Computed values

Al5P4As [R3m] | r²SCAN+rVV10 | computed largest eigenvalue gap in the neighborhood of the Fermi level 1.615 eV | computed gap between the highest occupied and lowest unoccupied levels 1.615 eV
GeN$_{4}$SiSn [Pm], neutral germanium on the silicon site (GeSi) (site 1 of 2), 28-atom cell | HSE06@PBE (remark: doubtful) | computed largest eigenvalue gap in the neighborhood of the Fermi level 2.919 eV
HfO2 [P-3m1] | PBE0@PBE | computed largest eigenvalue gap in the neighborhood of the Fermi level 7.140 eV | computed gap between the highest occupied and lowest unoccupied levels 7.140 eV; vs experiment: HfO2 (phase not stated): band gap = 5.8 eV (approximate)
Cd3SSe2 [P3m1], Br substituting for Se (site 1 of 4), 25% Br | PBEsol+D3 | computed largest eigenvalue gap in the neighborhood of the Fermi level 0.211 eV | computed gap between the highest occupied and lowest unoccupied levels 0.000 eV
NbO$_{10}$Ta$_{2}$V [Pm], neutral niobium on the tantalum site ($\mathrm{Nb_{Ta}}$) (site 1 of 2), 28-atom cell | HSE06+D3(BJ) | computed largest eigenvalue gap in the neighborhood of the Fermi level 2.837 eV | computed gap between the highest occupied and lowest unoccupied levels 2.837 eV
Zr3HfO8 [Pmm2], neutral O vacancy (site 3 of 6), 24-atom cell | HSE06@PBE | computed largest eigenvalue gap in the neighborhood of the Fermi level 3.593 eV | computed gap between the highest occupied and lowest unoccupied levels 1.870 eV
O$_{4}$SiSn [Cmmm] | HSE06+D3(BJ) | computed largest eigenvalue gap in the neighborhood of the Fermi level 4.130 eV | computed gap between the highest occupied and lowest unoccupied levels 4.130 eV
K$_{3}$O$_{8}$Ta [I-42m], sodium replacing potassium (NaK) (8-fold site), 1 in 6 | HSE06@PBE | computed largest eigenvalue gap in the neighborhood of the Fermi level 5.488 eV | computed gap between the highest occupied and lowest unoccupied levels 5.488 eV